First-principles data

Crystal & Space group & Case & Method & Remark & Result \\
\hline
decomposition of surface-bound RuO(CH$_{2}$CHCHCH$_{2}$) to surface-bound Ru(CH$_{2}$CHCHCH$_{2}$) and O on Ru(10$\bar{1}$5) already carrying 8.9 O adatoms per nm² & - & 1.35 nm² of surface per periodic cell & optB88-vdW//rev-vdW-DF2 & the same calculation in rev-vdW-DF2 missed its lab check on clean surfaces' barriers; the layer rearranges into a higher form than its reference, and a lower one may exist; the search may have missed a lower arrangement of the layer; the clean surface was searched harder than the layer; it binds differently on the clean surface & energy of the transition state less that on the clean surface, both relative to the gas 3.09 eV \\
Y–Ce co-doped polar o-phase HfO$_{2}$ (Pca2_1) with Y on 6.25% and Ce on 3.12% of cation sites, compensated by vacancies on 1.56% of O sites & - & cell and ions relaxed to zero stress, single Hf$_{29}$Y$_{2}$CeO$_{63}$ SQS cell & DFT-LDA & not checked against measurements & mean optical permittivity 5.19 \\
bixbyite-phase Y$_{2}$O$_{3}$(111) after hydroxylation, with 3.1 OH/nm² in bridging positions & - & Cl atom (bonded to 3 Y of the surface) of reacted HfCl4 (split into Cl3Hf (on O and Y) and Cl (on Y)), adsorbate coverage of 0.52 per nm² & HSE06 ΔSCF on r2SCAN+rVV10 geometries & not checked against measurements; other products may be lower & core-level Cl 2p3/2 binding-energy shift (relative to Cl bonded to Hf in gaseous HfCl4) -4.17 eV \\
*SiBr$_{3}$ → *SiBr$_{2}$ + *Br on Mo$_{5}$Si$_{3}$(110) (Si-terminated) & - & - & r2SCAN+rVV10//rev-vdW-DF2 & not checked against measurements & reaction energy (each species adsorbed separately) -1.21 eV \\
O vacancy near the amorphous SiO$_{2}$/β-Ga$_{2}$O$_{3}$($\bar{2}$01) interface & - & layer: amorphous SiO$_{2}$, distance from interface 2: 0.4 Å, bonded atoms: 2 Ga + 1 Si & hybrid DFT (HSE06) & one site in one model & net spin moment (charge state 0) 0.00 μB; shortest distance across the vacancy, Ga-Ga (charge state 0) 3.39 Å \\
a-In-Zn-O (cation ratio In:Zn = 5:1) & - & O atom (bonded to 2 In and 1 Zn; to 3 In and 1 Zn without the defect; 3.43 Å from the defect) at an O vacancy holding one H (charge -1; as H on metal; the missing O was bonded to 4 In; nearest metals In at 2.0 Å, In at 2.2 Å, In at 2.3 Å, In at 2.4 Å and Zn at 3.3 Å) & LAK on r2SCAN geometries & such values missed their lab check; a learned potential made the glass; it may ionize in a larger cell; metals trap two of the electrons, and in HSE06 such forms are almost never as stable as charge +1 & quadrupole coupling C_Q of ¹⁷O 4.03 MHz \\
beta-Ga2O3 & C2/m & Ti on Ga's site, charge 0, spin 1/2, on the Ga site with 6 O at a mean 2.00 Å, about Cs symmetry, nucleus: Ga with 4 O at 1.83 to 1.87 Å, 3.32 Å from the atom with the most spin & DD-PBE0 on HSE06 geometries & the isotropic part lacks core polarization & isotropic ⁶⁹Ga hyperfine coupling a 4.10 MHz; axial ⁶⁹Ga hyperfine coupling b (A∥ = a + 2b) 0.58 MHz \\
the gas-phase reaction [Ti(CF3)4]2 → 2 Ti(CF3)4 & - & - & a collision-limit estimate on PBE0-D3(BJ) & not checked against measurements; the functionals disagree widely; a species has a lower, rearranged form & log10 of an upper bound on the high-pressure rate constant in s⁻¹ (200 °C) 10.7; log10 of an upper bound on the high-pressure rate constant in s⁻¹ (300 °C) 12.6 \\
monoclinic zirconium(IV) oxide & - & nearest-neighbor $\mathrm{Vac_{O}}$–$\mathrm{Cl_{O}}$ pair, charge 0, spin 1/2, on the O site with 3 Zr at a mean 2.09 Å and the O site with 3 Zr at a mean 2.09 Å, about C1 symmetry, nucleus: Zr with 5 O at 2.11 to 2.34 Å and 1 Cl at 2.42 Å, with the most spin & PBEsol on HSE06 geometries & not checked against measurements & quadrupole coupling eQVzz/h of ⁹¹Zr -37.4 MHz \\
Mo(110)/a-SiO$_{2}$/Mo(110) MIM structure with 1.8 added oxygen atoms per nm² & - & O atom (bonded to 1 B at 1.39 Å, 1 Si at 1.64 Å and 1 Mo at 2.38 Å; bonded to the added B; 2.3 Å into the amorphous SiO2 from the electrode's outer plane) at interstitial B (1.7 Å into the amorphous SiO2 from the electrode's outer plane) in a stack & PBEsol ΔSCF on r2SCAN geometries & atoms' shifts narrowly missed their lab check; one small model of the interface; the stack has a lower, rebuilt form; includes a wider rearrangement of the stack & core-level O 1s binding-energy shift (relative to the same atom without the defect) 1.92 eV; initial-state part of the O 1s shift (relative to the same atom without the defect) 1.27 eV; final-state (screening) part of the O 1s shift (relative to the same atom without the defect) 0.65 eV \\
gas-phase dissociative ionization e⁻ + MgCp(vinyl) → Mg(vinyl) + Cp⁺ + 2 e⁻ & - & - & r2SCAN-D4//ωB97X-D3(BJ) & not checked against measurements & thermochemical threshold energy at 0 K 11.68 eV \\
dititanium nitride & P4$_{2}$/mnm, #136 & vacancy-mediated migration of Bi, on the Ti sublattice, in a pair with one Ti vacancy & RPBE on r2SCAN geometries & not checked against measurements; the host rearranges differently round the pair and the lone vacancy & solute-vacancy binding energy (positive if they attract) 2.59 eV \\
amorphous SiO2 with 4.1 OH per nm² & - & band of the bend of OH bonded to Si (mixed with the Si-O stretch of OH bonded to Si; O-C stretch of CH3 bonded to O; 2 modes per cell) at the reacting site after the step O-H* + Si(nPr)(OMe)3 → O-Si(nPr)(OMe)2* + MeOH, 1.5 nm² cell & DFT (PBEsol) & not checked against measurements; one small patch, and a learned potential made the glass; another conformer than in r2SCAN+rVV10; the product may have lower forms & infrared intensity (per cell, field normal to the surface) 37 km/mol \\
clean Ir(111) & - & ordered monolayer of the phosphonic acid C6H2F5O3P (R-PO(OH)2 → RPO3H* + ½ H2, R = pentafluorophenyl), surface density 3.14 molecules per nm², 2 in each cell & optB88-vdW on rev-vdW-DF2 geometries & this kind of calculation missed its lab check; such changes were mostly too negative; noisy by about 0.05 eV & change in work function on coating -0.84 eV \\
shorted metal-ferroelectric-metal structure of Pca2_1 ZrO$_{2}$(001) with Mo(110) as top and bottom electrodes & - & 8 cation planes thick, bcc Mo strained to fit the film, abrupt single-domain model, polarization counted from cubic fluorite, with 1/2 O added for each outermost cation at its top interface, polarized toward the top interface & r2SCAN+rVV10 & not checked against measurements & out-of-plane zero-field polarization of the structure in the film's middle (counted from cubic fluorite) 53.4 μC/cm²; electric displacement field in the film's middle 53.4 μC/cm²; out-of-plane strain in the film's middle (relative to the bulk at the same in-plane lattice) 0.0 %; mean out-of-plane polar cation-anion offset in the bulk 0.29 Å \\
otherwise H-passivated Ge(110) surface & - & reaction I* + H* → HI(g) (recombinative desorption) at two bonded surface atoms (Ge-I and Sn-H), cell cross-section 1.36 nm² parallel to the surface & HSE06-D3(BJ)//r2SCAN+rVV10 & r2SCAN+rVV10 missed its lab check on barriers & activation barrier 1.65 eV; reverse barrier (from the adsorbed products) 0.10 eV; overall barrier (largest rise from any state to a later one, desorption included) 2.08 eV \\
W(NtBu)2(NMe2)2 adsorbed on bare Pt(111) & - & coverage 0.60 per nm², intact & r2SCAN+rVV10 & - & shortest bond from adsorbate W to surface Pt 2.60 Å; shortest bond from adsorbate N to surface Pt 2.09 Å; largest change in W-N bond length on adsorption 0.249 Å; largest change in C-N bond length on adsorption 0.053 Å; largest change in C-H bond length on adsorption -0.013 Å \\
gas-phase abstraction Cu(P(CH3)3)(acac) + Cl → Cu(CH3C(O)CHC(CH2)O)(P(CH3)3) + HCl & - & acac: acetylacetonate & ωB97X-D3(BJ) & - & reaction entropy at 298 K and 1 bar 23.9 J/(mol K); zero-point contribution to the reaction enthalpy -17.3 kJ/mol \\
surface-hydroxylated anatase TiO$_{2}$(001) (4.7 OH_t/nm²) & - & Al atom (in AlCl2; bonded to 2 Cl, and to 2 O of the surface) of the adsorbed product of the step O-H* + AlCl3 → O-AlCl2* + HCl, adsorbate coverage of 0.78 per nm² & HSE06 ΔSCF on r2SCAN+rVV10 geometries & its lab check passed, but had no case like this; the real surface's full reconstruction is left out; its calibration, in a metal, may not carry over; the product may have lower forms & core-level Al 2p3/2 binding energy (from the vacuum level of the adsorbate-free surface, calibrated to one measured line) 79.90 eV \\
gas-phase abstraction Pt(CH3)2(cod) + O → Pt(cyclo[CH2CH2CHCHCH2CHCHCH])(CH3)2 + OH & - & cod: 1,5-cyclooctadiene & PBE0-D3(BJ)//ωB97X-D3(BJ) & the same calculation in ωB97M-V missed its lab check on transition metals' reaction enthalpies & reaction enthalpy at 298 K -64.4 kJ/mol \\
gas-phase ion-pair formation e⁻ + BMe2Ph → BMe2⁺ + Ph⁻ + e⁻ & - & - & r2SCAN-D4//ωB97X-D3(BJ) & not checked against measurements & thermochemical threshold energy at 0 K 9.85 eV \\
aq. reaction yielding CH$_{4}$ + SiF(OH)$_{2}$(OP(O)(OH)$_{2}$) from SiF(OH)$_{2}$(CH$_{3}$) + H$_{3}$PO$_{4}$ & - & solutes in molecular (undissociated) form, 1 M in pure water, implicit solvation only & LC-ωPBE-D3(BJ)/SMD//B3LYP-D4 & checked against only a few measurements & Gibbs energy of reaction at 25 °C -77.6 kJ/mol \\
transfer of one chlorine atom from SiH$_{2}$Cl$_{2}$* to the surface, leaving SiH$_{2}$Cl*, on Co/Si-terminated CoSi(100) with Si preadsorbed at an areal density of 13.7 nm⁻² & - & 1.17 nm² of surface per periodic cell & rev-vdW-DF2 & - & Si-Cl distance in the transition state (breaking bond) 2.31 Å; magnitude of the transition state's imaginary frequency (rigid slab) 131 cm-1; net Bader charge on the adsorbate in the transition state -0.25 e; zero-point correction to the forward barrier -0.03 eV \\
gas-phase abstraction Rh(EtCp)(chd) + CH3 → Rh(cyclo[C(CHCH3)CHCHCHCH])(chd) + CH4 & - & chd: 1,3-cyclohexadiene & ωB97X-D3(BJ) & - & reaction entropy at 298 K and 1 bar 10.8 J/(mol K); zero-point contribution to the reaction enthalpy 1.4 kJ/mol \\
F-covered AlN(0001) (3 F per 4 topmost Al) & - & surface Al atom (bonded to F and 3 N; 1.7 Å below the adsorbate-free surface's top heavy atom) beside intact adsorbed SiH4, adsorbate coverage of 1.00 per nm² & r2SCAN ΔSCF on r2SCAN+rVV10 geometries & its lab check passed, but had no case like this; the slab has an unscreened polarization field; a bond of the surface opens & final-state (screening) part of the Al 2p3/2 shift (relative to the substrate's own line) 0.42 eV \\
amorphous InGaZnO4 with 6.9 OH per nm² & - & band of the bend of OH bonded to two Zn (mixed with the bend of OH bonded to Al and In; bend of OH bonded to Ga; the higher in wavenumber of 2 such; one mode per cell) at the reacting site before the step O-AlCl2* + H2O → O-AlCl(OH)* + HCl (earlier: AlCl3 monomer binds at O-H and loses Cl as HCl), 1.2 nm² cell & r2SCAN+rVV10 & such values missed their lab check in r2SCAN+rVV10; one small patch, and a learned potential made the glass & harmonic wavenumber 871 cm-1; harmonic wavenumber with D in place of H 638 cm-1 \\
diffusion of the pair of substitutional Cu and a vacancy on Si sites along the Σ11 (113)[1-10] symmetric tilt grain boundary in fluorite CoSi2 & - & - & DFT (r2SCAN) & not checked against measurements; a lower path may exist & migration barrier (along [33-2]) 2.46 eV \\
aqueous cleavage of the Si-Ge bond of SiH-Ge at a corner of a ten-atom cage cut from silicon and capped with H, as on a (111) face, with Si elsewhere (a cluster model of SiGe) by F⁻ & - & 3 extra explicit H2O, [etchant] = 1 M, associative pathway & PBE0-D3(BJ)/SMD//B3LYP-D4 & this method missed its lab check & Gibbs energy of the product complex relative to the separated reactants (25 °C) 37.0 kJ/mol \\
a single Co adatom on Ta(110) with W in a quarter of its top layer & - & - & DFT (PBEsol) & not checked against measurements; functionals disagree on its spin; the added element's arrangement is assumed & hopping diffusion barrier in the easiest direction 0.871 eV \\
the reaction Al(N(CH3)2)3* → Al(N(CH3)2)2* + N(CH3)2* on Al/Sc-terminated Al3Sc(111) precovered with 2.0 acac per nm² & - & 2.03 nm² cell, acac: acetylacetonate & rev-vdW-DF2 & - & Al-N distance in the transition state (breaking bond) 2.90 Å; magnitude of the transition state's imaginary frequency (rigid slab) 164 cm-1; net Bader charge on the adsorbate in the transition state -1.27 e; zero-point correction to the forward barrier -0.03 eV \\
AlP (F-43m) with Si on 6.25% of the P sites (1.5×10²¹ cm⁻³) & - & periodic array of neutral dopants, at the undoped r2SCAN lattice, no spin-orbit coupling & DFT (r2SCAN) & not checked against measurements; its carriers are neither clearly free nor bound & shift of the conduction band edge on doping (aligned at the host's cores) 0.068 eV; spectral weight kept by the conduction band edge 99 %; share of the conduction band edge on Si 2.1 % \\
fluorine-terminated silicon (100) in the 2×1 reconstruction (one F at each end of every dimer) & - & one impact of a neutral 50 eV Ar atom, incident at 75° from the normal, on a line that passes 0.63 Å from F 1.5 Å above the top and 1.83 Å from F 1.5 Å above the top, slab at 0 K & r2SCAN molecular dynamics & not checked against measurements; one trajectory, not a mean & lateral kinetic energy of the SiF ejected from the front (as it comes clear) 0.70 eV \\